{"compound": "BaSrSiO₄", "space_group": "Pnma", "method": "DFT-r2SCAN", "elastic modulus [GPa]": 97}
{"compound": "CuAlSnGeN4", "space_group": "I-4", "method": "DFT-HSE06", "calculated min. direct gap [eV]": 1.68, "bandgap calculated with spin–orbit coupling (SOC) [eV]": 1.36}
{"compound": "BaBi₇Fe₇ZrB₁₆O₄₈", "space_group": "P1̄", "method": "a learned potential, on a structure that the potential relaxed and DFT didn't", "volume of the MLFF-optimized structure without DFT optimization [Å³/atom]": 10.90, "MLIP formation energy (MLIP-relaxed structure, no DFT relaxation) [eV atom⁻¹]": -2.210, "ML-potential decomposition energy (negative if stable, structure relaxed by the potential and not by DFT) [meV atom⁻¹]": 67}
{"compound": "KBeAs", "space_group": "P6₃/mmc", "method": "G₀W₀@r2SCAN (with r2SCAN's spin-orbit coupling added)", "calculated lowest direct G₀W₀ quasiparticle gap including SOC [eV]": 2.18, "calculated minimum direct gap minus fundamental gap from G0W0 with spin-orbit coupling [eV]": 0.00}
{"compound": "BaTa6O16", "space_group": "Amm2", "method": "DFT-HSE06", "net magnetic moment μ [μ_B/atom]": 0.00}
{"compound": "MoGaAl", "space_group": "I4₁md", "method": "DFT-HSE06", "V/N [Å³/atom]": 14.9}
{"compound": "TbBiTe (0 0 1) surface", "space_group": "P4/nmm", "method": "r2SCAN+rVV10", "vacuum work function [eV]": 5.41}
{"compound": "UCoGeH₂", "space_group": "P6₃/mmc", "method": "DFT-PBEsol", "formation enthalpy [eV atom⁻¹]": -0.41}
{"compound": "cadmium metaarsenate", "space_group": "P6₃/mcm", "system": "point defect Hᵢ", "method": "a hydrogen-like model (on r2SCAN+rVV10's band mass)", "remark": "a hydrogen-like estimate", "deepest defect level from the nearest band edge (DD-RSH-CAM) [eV]": 0.04, "interstitial H donor level below the CBM (DD-RSH-CAM) [eV]": 0.04}
{"compound": "Nb₄MnAlSi₂", "space_group": "I4/mcm", "method": "DFT-r2SCAN", "maximum on-site magnetic moment [μ_B]": 2.93, "J_s [T]": 0.00, "spin polarization ratio at the Fermi energy (absolute value) [%]": 0.00, "E(lowest non-FM order) − E(FM) [meV per magnetic atom]": -35}
{"compound": "Ba2BiNbO6", "space_group": "Cmc21", "method": "DFT-r2SCAN", "formation enthalpy [eV atom⁻¹]": -2.65}
{"compound": "La₇PmBi₇IO₃₂", "space_group": "P1", "method": "DFT-PBEsol", "V/N [Å³/atom]": 14.6}
{"compound": "dibismuth triselenide", "space_group": "C2/c", "expt.": "Bi2Se3 (R-3m): formation enthalpy = -140.2 kJ/mol", "method": "rev-vdW-DF2", "formation enthalpy [eV atom⁻¹]": -0.32}
{"compound": "Ca4PBr5", "space_group": "P21/m", "method": "r2SCAN+rVV10", "net magnetic moment μ [μ_B/atom]": 0.00}
{"compound": "zinc monosulfide", "space_group": "Pa3̄", "method": "DFT-r2SCAN", "donor level depth E_C − E_D (hydrogenic model) [meV]": 19.2, "donor Bohr radius [Å]": 32.3, "static dielectric constant for point-charge screening": 11.5}
{"compound": "Pb2TiOF6", "space_group": "P1", "method": "DFT-r2SCAN", "calculated energy band gap [eV]": 4.19}